{"formula": "CdHgZn2Se4", "sg": "Pm", "xc": "MACE-MPA-0+D3(BJ) (machine-learned potential)", "bulk modulus B [GPa]": 53}
{"formula": "ZrTiS2Se2", "sg": "P-3m1", "xc": "PBE+D3(BJ)", "bulk modulus B [GPa]": 39}
{"formula": "RhIrO4", "sg": "Cmmm", "xc": "SevenNet-0 (machine-learned potential)", "bulk modulus B [GPa]": 248}
{"formula": "Co5Ni3Ge5Si3", "sg": "Pm", "xc": "SevenNet-0 (machine-learned potential)", "bulk modulus B [GPa]": 161}
{"formula": "AlInN2", "sg": "P-4m2", "xc": "revPBE", "bulk modulus B [GPa]": 141}
{"formula": "Ga4Sb3P", "sg": "P-43m", "xc": "PBE", "bulk modulus B [GPa]": 50}
{"formula": "AsI3", "sg": "R-3", "xc": "LDA", "bulk modulus B [GPa]": 28}
{"formula": "TaNbW2O8", "sg": "Cmm2", "xc": "PBEsol", "bulk modulus B [GPa]": 275}
{"formula": "FeCo2Ni3", "sg": "C2/m", "xc": "MEAM (force field)", "bulk modulus B [GPa]": 216}
{"formula": "AuCuSn2", "sg": "P-3m1", "xc": "PET-MAD-S 1.6 (machine-learned potential)", "bulk modulus B [GPa]": 82}
{"formula": "NaLiB2O4", "sg": "Pc", "xc": "SevenNet-l3i5 (machine-learned potential)", "bulk modulus B [GPa]": 36}
{"formula": "NaScPd2", "sg": "P4/mmm", "xc": "PBE", "bulk modulus B [GPa]": 50}
{"formula": "AlGa3Sb3Bi", "sg": "Pmm2", "xc": "PBEsol", "bulk modulus B [GPa]": 49}
{"formula": "HfZrSi2Se2", "sg": "Imma", "xc": "PET-OMAD-S+D3(BJ) (machine-learned potential)", "bulk modulus B [GPa]": 126}
{"formula": "Ti5NbRu6", "sg": "I4/mmm", "xc": "SevenNet-0 (machine-learned potential)", "bulk modulus B [GPa]": 215}
{"formula": "Ba3SrAl2Nb2O12", "sg": "I4mm", "xc": "PBEsol", "bulk modulus B [GPa]": 170}
{"formula": "Ir4Al3Ga", "sg": "Im-3m", "xc": "PBEsol", "bulk modulus B [GPa]": 250}
{"formula": "GaAlNP", "sg": "Cm", "xc": "PET-OMAD-S (machine-learned potential)", "bulk modulus B [GPa]": 114}
{"formula": "Na3Li3Cl4I2", "sg": "P2/m", "xc": "PBEsol", "bulk modulus B [GPa]": 26}
{"formula": "ZrPtS2Se2", "sg": "Pm", "xc": "PET-MAD-S 1.6+D3(BJ) (machine-learned potential)", "bulk modulus B [GPa]": 36}
{"formula": "BiSbSe3", "sg": "R3m", "xc": "SevenNet-l3i5+D3(BJ) (machine-learned potential)", "bulk modulus B [GPa]": 39}
{"formula": "zinc-blende HgTe", "experimental value": "bulk modulus 43 GPa (zincblende)", "xc": "Stillinger-Weber (force field)", "bulk modulus B [GPa]": 42}
{"formula": "Sc2AlN3", "sg": "I4/mmm", "xc": "PBE", "bulk modulus B [GPa]": 202}
{"formula": "VCoSi", "sg": "F-43m", "xc": "MACE-MPA-0 (machine-learned potential)", "bulk modulus B [GPa]": 193}